First-principles data

## BGe2Mn6 in P-62m, #189, +0.5% [11-20] uniaxial strain
r2SCAN results
magnetization M: 2.1 Bohr magnetons per atom